Calculated properties

[LDA] Co1 Ga1 U1 (space group P-62m): density of states within about 0.4 eV of the Fermi energy = 1.654 states/eV per atom, spin polarisation of the electronic states near the Fermi level = 26.72 %, largest local spin magnetic moment μ_spin = 0.836 μB
[HSE06] Co1 Cu6 Ni1 (space group P3m1), (11-20) facet, 6.2 Å thick: magnetic moment = 0.35 Bohr magnetons per atom
[HSE06] Cr1 V8 (space group I4/mmm) (remark: doubtful: it includes the strain energy of another functional's geometry): E_form = 0.10 eV/atom
[TM] Au1 Ga6 Ru5 (space group Immm), (001) facet, 12.7 Å thick (remark: doubtful: it includes the strain energy of another functional's geometry): E_surf = 2.25 J m⁻²
[TASK] As1 Pd1 Y1 (space group Pnma), (100) facet, 3.5 Å thick: calculated direct band gap = 0.746 eV
[r2SCAN+D3(BJ)-ATM] Ge1 Li2 Mg1 Te4 (space group I-4), Sb(Te) center, 1 in every 16 substituted (remark: doubtful: it includes the strain energy of another functional's geometry): ΔE_sub = 1.77 eV
[HISS] Mg2CdHgTe4 (space group I-4), As substituting for Te, 1 in 16: calculated largest energy gap near the Fermi level = 1.873 eV, largest local spin magnetic moment μ_spin = 0.214 μB
[PBEsol] MgHgS2 (space group Cm): Voigt–Reuss–Hill shear modulus = 16.77 GPa, modulus of elasticity (Hill average) = 45.90 GPa, Poisson's ratio from the Hill-averaged bulk and shear moduli = 0.369, polycrystalline P-wave velocity = 4.010 km s⁻¹, S-wave velocity of the polycrystalline material = 1.828 km s⁻¹, Debye temperature Θ_D from the average sound velocity = 212.9 K
[r2SCAN] Pb3 Zr5 (space group P6_3/mcm), V(Pb)^{×} center, 32-atom supercell: average outward relaxation of the first-neighbor shell around the defect = -0.042 angstrom, maximum host-atom displacement = 0.491 angstrom
[SevenNet-l3i5+D3(BJ) (machine-learned potential)] In1 O4 Sc2 Tl1 (space group Cm): TlScO2–InScO2 mixing energy (Ima2 endmembers as reference) = -2.963 meV/atom
[SCAN+rVV10] Cr1 Pt12 V3 (space group Im-3m): density of states within about 0.4 eV of the Fermi energy = 0.872 states/eV per atom, spin polarisation of the electronic states near the Fermi level = 51.56 %, largest local spin magnetic moment μ_spin = 3.379 μB
[PBEsol] CaNi2O5 (space group Pmmn), (100) surface, 3.6 Å film: magnetic moment = 0.25 Bohr magnetons per atom